Simulation summary

With r2SCAN+rVV10 with PBEsol's Born charges and ε∞, we obtain for the perovskite phase of SrTiO3 ((111) film at +0.5% biaxial strain, space group Cc, pseudocubic axes a ≤ b ≤ c, single domain at 0 K and fixed strain) (remark: this method missed its lab check; a very soft mode makes the permittivity uncertain normal to the film; functionals disagree over twofold along one direction; functionals disagree on how polar it is; the cell is polar, so this may be a frozen ferroelectric's response; its symmetry isn't settled; omits the quantum motion that keeps real SrTiO3 non-polar) a lowest principal static permittivity of 185, a middle principal static permittivity of 345 and a highest principal static permittivity of 630. Calculations on the gas-phase oxidative addition IrCp(CO) + Si2H6 → Ir(SiH3)2Cp(CO) with ωB97M-V on a saddle from the learned potential OrbMol-v2 (remark: not checked against measurements; DFT didn't confirm this saddle; strong spin-orbit coupling is left out) yield a transition-state electronic energy relative to the separated reactants (triplet path) of -13.2 kJ/mol. With DFT (PBEsol), we obtain for Mo_4 cluster on the clean α-MoO3(010) surface (non-reacted adsorption configuration) (remark: the same calculation in r2SCAN+rVV10 missed its lab check; an atom lies within the surface; a larger cell may hold a lower, longer shape; the program warned about an electronic state; the flat form isn't level) an energy of the heaped or upright form less the flat-lying form of -0.82 eV. With harmonic transition-state theory on r2SCAN+rVV10//rev-vdW-DF2, we obtain for the reaction P2* → 2 P* on Al-terminated Al3Ti(110) (remark: the same calculation in rev-vdW-DF2 missed its lab check on barriers) a log10 of the forward rate constant in s⁻¹ (200 °C) of 8.2, a log10 of the forward rate constant in s⁻¹ (300 °C) of 9.0, a log10 of the forward rate constant in s⁻¹ (400 °C) of 9.6 and a log10 of the backward rate constant in s⁻¹ (300 °C, per site at unit coverages) of 11.2. With LAK on r2SCAN geometries, we obtain for 4H-SiC (P63mc) with Ga on 2.08% of the Si sites (1.0×10²¹ cm⁻³) (periodic array of neutral dopants, site beside 4 C (hexagonal), at the undoped r2SCAN lattice, site symmetry 3m, no spin-orbit coupling) (remark: the same calculation in HSE06 missed its lab check; another form is close in energy, and other methods may prefer it) an optical effective mass of the holes of 1.21 m_e and a unscreened plasma energy of 1.07 eV. Calculations on the reaction SiFN(CH3)2* → N(CH3)2* + SiF* on Si-terminated NbSi2(10-12) with harmonic transition-state theory on rev-vdW-DF2 (remark: this method missed its lab check on barriers; the barrier may be too low, as DFT didn't follow the whole path) yield a log10 of the forward rate constant in s⁻¹ (200 °C) of 9.8, a log10 of the forward rate constant in s⁻¹ (300 °C) of 10.4, a log10 of the forward rate constant in s⁻¹ (400 °C) of 10.9 and a log10 of the backward rate constant in s⁻¹ (300 °C, per site at unit coverages) of 7.1. Calculations on the monoanion [RuOF5]⁻ in water solution (octahedrally coordinated, singlet spin state) with B3LYP-D4/C-PCM with no outer waters (remark: a closed shell was kept, though an open one is lower) yield a zero-point energy of 35.1 kJ/mol and a coordination number of Ru of 6. With binary-encounter-Bethe (BEB) theory on Hartree-Fock orbitals with an ωB97M-V threshold, we obtain for gaseous SnMe2(OMe)2 (name: dimethoxodimethyltin) (remark: not checked against measurements) a total electron-impact ionization cross section at 70 eV of 17.7 Å², a total electron-impact ionization cross section at 100 eV of 17.5 Å², a total electron-impact ionization cross section at 200 eV of 14.1 Å², a total electron-impact ionization cross section at 500 eV of 8.34 Å² and a total electron-impact ionization cross section at 1000 eV of 5.07 Å².